Calculated properties

| Crystal | Theory | Remark | Result |
|---|---|---|---|
| single magnesium adatom on suspended monolayer SnS₂ (1T polytype) without defects | r2SCAN+rVV10 | this method missed its lab check; may not be converged | energy relative to the free atom (at the transition state for passing through) 1.09 eV; energy relative to bulk Mg (at the transition state for passing through) 2.90 eV |
| one W adatom on free-standing monolayer 1H-MoS₂ with one Mo replaced by Re | RPBE on r2SCAN+rVV10 geometries | the same calculation in r2SCAN+rVV10 missed its lab check | energy relative to the free atom (at the transition state for passing through) -1.37 eV; energy relative to an adatom on the pristine sheet (at the transition state for passing through) -0.06 eV |
| single Ni atom on unsupported 1H-phase MoSe₂ monolayer with a Mo vacancy and three of the Se atoms bonded to it also missing, cut from the upper face | r2SCAN+rVV10 | this method missed its lab check; the top is a crossing of two electronic states | energy relative to the free atom (at the transition state for passing through) -4.99 eV; energy relative to bulk Ni (at the transition state for passing through) -0.14 eV; energy relative to an adatom on the pristine sheet (at the transition state for passing through) -2.14 eV |
| Cs adatom on a free-standing 1H-TaS₂ monolayer containing a single top-layer S vacancy | RPBE on rev-vdW-DF2 geometries | the same calculation in r2SCAN+rVV10 missed its lab check | energy relative to the free atom (at the transition state for passing through) 5.82 eV; energy relative to an adatom on the pristine sheet (at the transition state for passing through) 8.95 eV |
| single yttrium adatom on suspended monolayer GaS without defects | RPBE on r2SCAN+rVV10 geometries | the same calculation in r2SCAN+rVV10 missed its lab check | energy relative to the free atom (at the transition state for passing through) -0.63 eV |
| one Ni atom on free-standing monolayer 1H-MoS2 with two S vacancies, one in each face and as close as they can be, at 6% biaxial tension | RPBE on r2SCAN+rVV10 geometries | the same calculation in r2SCAN+rVV10 missed its lab check; the saddle is unconfirmed; a lower path may be missing | energy relative to the free atom (at the transition state for passing through) -3.93 eV; energy relative to an adatom on the pristine sheet (at the transition state for passing through) -1.07 eV |
| W adatom on a free-standing 1H-NbS₂ monolayer containing a single top-layer S vacancy | rev-vdW-DF2 | the same calculation in r2SCAN+rVV10 missed its lab check | energy relative to the free atom (at the transition state for passing through) -5.12 eV; energy relative to bulk W (at the transition state for passing through) 3.62 eV; energy relative to an adatom on the pristine sheet (at the transition state for passing through) 2.27 eV |